Computed values

According to DFT (PBEsol), In-site Pb (site 2 of 2) in CaIn$_{2}$SnTe$_{4}$ in No. 10 (sublattice concentration 1/8) has a mean density of states in a window of roughly ±0.4 eV centred on E$_{F}$ of 0.399 states/eV per atom.
According to BEEF-vdW, a neutral P monovacancy (site 2 of 4) in ordered In$_{0.4}$Ga$_{0.6}$P$_{0.8}$Sb$_{0.2}$ in No. 1 (relative to the pure elements, supercell of 30 atoms) (remark: doubtful: it includes the strain energy of another functional's geometry) has an E$_{form}$ of 2.41 eV.